HSE06 on r2SCAN geometries gives an O atom (bonded to 1 In and 3 Zn; 2.89 Å from the defect) at an O vacancy (charge 0; the missing O was bonded to 2 In and 2 Zn; nearest metals In at 1.4 Å, Zn at 2.0 Å, Zn at 2.0 Å, Zn at 3.3 Å and Ga at 3.3 Å) in amorphous InGaZnO$_{4}$ quenched at 270 K/ps (remark: such values missed their lab check; a learned potential made the glass; the structure isn't a minimum in HSE06; includes a lasting rearrangement of the glass) a ¹⁷O quadrupole coupling C_Q (eQV_zz/h) of -4.17 MHz.
scalar-relativistic r2SCAN predicts that the isolated neutral Li–Se diatomic system (lowest-energy electronic solution found, interaction potential in units of the bare nucleus–nucleus Coulomb energy) (remark: not checked against measurements) has a V(r)/[Z₁Z₂e²/(4πε₀r)] at a separation of 0.8 Å of 0.0287, a V(r)/[Z₁Z₂e²/(4πε₀r)] at a separation of 0.9 Å of 0.0210, a V(r)/[Z₁Z₂e²/(4πε₀r)] at a separation of 1 Å of 0.0158, a V(r)/[Z₁Z₂e²/(4πε₀r)] at a separation of 1.1 Å of 0.0117, a V(r)/[Z₁Z₂e²/(4πε₀r)] at a separation of 1.2 Å of 0.00837 and a V(r)/[Z₁Z₂e²/(4πε₀r)] at a separation of 1.3 Å of 0.00560.
r2SCAN predicts that N on O's site in wurtzite ZnO [P63mc] (net spin 2 μB at charge +1 and 1 μB at charge 0) (remark: one charge is never the lowest (negative U); one charge would lose its carrier to a band; such values missed their lab check) has a 1D effective phonon energy ħΩ, charge +1, +1/0 CCD of 15 meV, a Franck–Condon energy E$_{FC}$ in final charge state 0, from the ground-state geometry of initial charge state +1 of 0.29 eV, a HR factor, q = 0, starting at the q = +1 geometry of 7.3, a 1D effective phonon energy ħΩ, charge 0, +1/0 CCD of 20 meV and an emission linewidth at 0 K for electron capture by the +1 charge state of 0.30 eV.
transition-state theory on r2SCAN+rVV10 gives the reaction RuCp2 → C10H9Ru* + H* (by C-H scission; RuCp2 = bis(cyclopentadienyl)ruthenium) at a full inhibitor layer of butanethiol (bound by BuSH → C4H9S* + ½ H2; 5.7 per nm²) on clean (0001) surface of ruthenium (1.57 nm² periodic slab, gas held at 10 Pa) (remark: not checked against measurements; from a constrained structure, not a true saddle; the final products' energy is unknown; with estimated vibrations) a common logarithm of the net per-site reaction rate in s⁻¹ at 150 °C, competition from other reactions ignored of -65.7, a common logarithm of the net per-site reaction rate in s⁻¹ at 250 °C, competition from other reactions ignored of -53.2 and a common logarithm of the net per-site reaction rate in s⁻¹ at 350 °C, competition from other reactions ignored of -44.7.
collision theory for hard spheres 5 Å across predicts that the ligand-exchange pathway from WBr5 + BH3 to WHBr4 + BH2Br in the gas phase (remark: not checked against measurements; no saddle was found, and the real rate may be far lower; a second search found a slower path, over a saddle) has an upper-bound log₁₀[k$_{∞}$(100 °C)/(cm³ molec⁻¹ s⁻¹)] of -9.2, an upper-bound log₁₀[k$_{∞}$(200 °C)/(cm³ molec⁻¹ s⁻¹)] of -9.2, an upper-bound log₁₀[k$_{∞}$(300 °C)/(cm³ molec⁻¹ s⁻¹)] of -9.1 and an upper-bound log₁₀[k$_{∞}$(400 °C)/(cm³ molec⁻¹ s⁻¹)] of -9.1.
PBEsol gives anatase (TiO$_{2}$)_8 containing 6 substitutional Zr at Ti positions (single quasirandom supercell with P-1 symmetry at zero stress, a ≤ b along the ideal anatase axes) (remark: not checked against measurements) a unit-cell edge length a of 3.935 Å, a b-axis lattice constant of 3.937 Å, a unit-cell dimension c of 10.423 Å, a formula-unit volume of 40.36 Å3 and a maximum lattice angle deviation from 90° of 0.8 degrees.
PBEsol on r2SCAN geometries gives Li replacing Ag at the coherent twin interface with (111) twin plane in Ag [Fm-3m] (remark: not checked against measurements) an E$_{seg}$ at the site nearest the fault plane, negative for binding of -0.006 eV.
r2SCAN+rVV10//rev-vdW-DF2 gives the tungsten chloride WCl$_{6}$ [R-3] (remark: not checked against measurements; has imaginary modes) a ΔH$_{f}$(298 K) from W(s) and Cl$_{2}$(g, 1 bar), harmonic approximation of -1.101 eV/atom.
HISS gives interstitial H near the interface of amorphous Al2O3 on β-Ga2O3(-201) (1.2 Å into the amorphous Al2O3 from interface 2, bonded to 1 O at charge +1, bonded to 1 Ga at charge -1, Fermi level at the VBM of β-Ga2O3, against H2 molecules) (remark: one site in one model; not checked against measurements) a formation energy of the +1 charge state of -4.22 eV, a formation energy of the 0 charge state of 2.40 eV and a formation energy of the -1 charge state of 5.22 eV.
optB88-vdW//rev-vdW-DF2 gives the reaction CHNH2* → CNH2* + H* on Si-terminated ZrSi2(021) (axes c < a < b) (remark: not checked against measurements) an energy of reaction with all species adsorbed separately of 0.27 eV.
r2SCAN on r2SCAN+rVV10 geometries gives the reaction Ge-O + HF → Ge-F + H-O of one molecule with one Ge-O bond in GeO$_{2}$ (amorphous) (single reaction site picked for a low TS: breaking bond 1.76 Å, first shell of attacked Ge 4 O, first shell of leaving O 2 Ge, angle at leaving atom 110°) (remark: barely checked against measurements; a learned potential made the glass; other bonds change too; probably about 0.2 eV too low, to judge by coupled cluster on molecules; the attacked bond doesn't fully break) an E$_{act}$ with respect to the molecule's most favorable state next to the bond of 0.64 eV.
transition-state theory with Eckart tunneling on PW6B95-D3(BJ)//ωB97X-D3(BJ) predicts that the gas-phase silylation Nb((CH3)3CN)(N(CH3)2)3 + Si2H6 → Nb((CH3)3CN)(N(CH3)2)2(SiH3) + SiH3N(CH3)2 (remark: not checked against measurements) has a log10 k at 100 °C (high-pressure limit, k in cm³ molecule⁻¹ s⁻¹) of -21.7, a log10 k at 200 °C (high-pressure limit, k in cm³ molecule⁻¹ s⁻¹) of -20.5, a log10 k at 300 °C (high-pressure limit, k in cm³ molecule⁻¹ s⁻¹) of -19.7 and a log10 k at 400 °C (high-pressure limit, k in cm³ molecule⁻¹ s⁻¹) of -19.0.